Computed values

## strontium indate (001) (Pnma) covered by silicon(111) (Fd-3m), lattice match 2
r2SCAN+rVV10 results
work of separation: 2.18 J m-2
shortest nearest-neighbour distance across the interface: 1.71 angstrom
interfacial dipole shift: 1.57 eV

## molybdenum trioxide (100) (Pnma) covered by silver(110) (Fm-3m)
r2SCAN+rVV10 results
remark: this method failed a lab check: work of separation
work of separation: 0.800 J m-2

## strontium metavanadate (100) (Pnma) covered by AgCu2PS4(010) (Pmn2_1)
r2SCAN+rVV10 results
work of separation: 0.293 J m-2
shortest nearest-neighbour distance across the interface: 1.97 angstrom
interfacial dipole shift: -1.01 eV

## praseodymium oxysulfide (01-11) (P-3m1) covered by chromium monoboride (111) (Cmcm)
r2SCAN+rVV10 results
remark: this method failed a lab check: work of separation
work of separation: 1.56 J m-2

## hafnium oxide (100) (Pca2_1) covered by Ba2ZrS4(001) (I4/mmm)
r2SCAN+rVV10 results
work of separation: 1.02 J m-2
shortest nearest-neighbour distance across the interface: 2.63 angstrom
interfacial dipole shift: -1.60 eV

## P-3m1 Ag2F(01-11) on I41/amd HfSiO4(100)
r2SCAN+rVV10 results
remark: this method failed a lab check: work of separation
work of separation: 1.08 J m-2

## Fm-3m Tl2PtCl6(111) on Fm-3m HfO2(111)
r2SCAN+rVV10 results
work of separation: 0.452 J m-2
shortest nearest-neighbour distance across the interface: 3.05 angstrom
interfacial dipole shift: -0.508 eV

## yttrium hexaboride (111) (Pm-3m) covered by platinum(111) (Fm-3m)
r2SCAN+rVV10 results
work of separation: 3.65 J m-2
shortest nearest-neighbour distance across the interface: 2.14 angstrom
CPD: 1.63 eV

## silicon(100) (Fd-3m) covered by RbLaS2(10-11) (R-3m), lattice match 3
r2SCAN+rVV10 results
work of separation: 1.09 J m-2
shortest nearest-neighbour distance across the interface: 2.15 angstrom
interfacial dipole shift: -1.99 eV

## titanium dioxide (101) (I4_1/amd) covered by zirconium disulfide (0001) (P-3m1)
r2SCAN+rVV10 results
work of separation: 0.272 J m-2
shortest nearest-neighbour distance across the interface: 2.80 angstrom
interfacial dipole shift: -0.0808 eV

## Cmcm LaRh(010) on P63/mmc Co(10-10)
r2SCAN+rVV10 results
work of separation: 2.79 J m-2
shortest nearest-neighbour distance across the interface: 2.54 angstrom
CPD: -2.02 eV

## tantalum tetratelluride (100) (P4/mcc) covered by vanadium(100) (Im-3m)
r2SCAN+rVV10 results
work of separation: 2.41 J m-2
shortest nearest-neighbour distance across the interface: 2.56 angstrom
CPD: -1.12 eV